Formula & Symmetry & Case & Method & Remark & Result & measured \\
\hline
B1 ThC & - & - & vdW-DF3-opt2 & - & volume 18.9 Å³ per atom & - \\
CsDyCdSe$_3$ & Cmcm, #63 & cell and ions relaxed in r2SCAN+rVV10 & PBE0 & 4f levels left out & theoretical energy band gap 3.77 eV & band gap 2.57 eV (single crystal, (010) face) \\